Calculations on NaClF2 (P63/mmc) with r2SCAN yield a cell volume per atom of 16.8 Å^3/atom.